First-principles data

When the etch step (*O)3SiH + HF(g) + NH3(g) → (*O)3SiF + H2(g) + NH3(g) (HF replacing H, with NH3 as the proton's relay) on α-cristobalite SiO2(101) with 4.9 Si-H per nm² (1.63 nm² surface cell) is calculated with r2SCAN+rVV10, the change in supercell dipole along the outward surface normal, from the pre-reaction surface to the post-reaction surface free of gaseous products is -0.16 e Å.
We ran r2SCAN+rVV10 on the etch step (*Si)GeHF2 + HF(g) + H2O(g) → *SiH + GeHF3(g) + H2O(g) (HF breaking the last Ge-Si back bond, with H2O as the proton's relay) on Si(111), with one H on each top Si atom (1.15 nm² cell) and found that its change in surface-normal dipole per cell at the TS vs. the pre-reaction surface (outward positive) is 0.07 e Å, its Hirshfeld charge at the saddle point on the Si atom taking part in the reaction is 0.01 e, its Hirshfeld charge at the saddle point on the Ge atom taking part in the reaction is 0.45 e, its Hirshfeld charge at the saddle point on the F atom taking part in the reaction is -0.25 e, its Hirshfeld charge at the saddle point on the O atom taking part in the reaction is -0.13 e and its change in supercell dipole along the outward surface normal, from the pre-reaction surface to the post-reaction surface free of gaseous products is 0.28 e Å.
We ran r2SCAN+rVV10 on the etch step (*N)2(*NH)SiF + HCl(g) + NH3(g) → (*N)2SiClF···*NH2 + NH3(g) (HCl adding across the Si-N back bond (to *NH), with NH3 as the proton's relay) on β-Si3N4(0001) slab capped with 6.0 NH2/nm² and 6.0 NH/nm² (1.50 nm² surface cell) and found that its change in supercell dipole along the outward surface normal, from the pre-reaction surface to the post-reaction surface free of gaseous products is -0.19 e Å.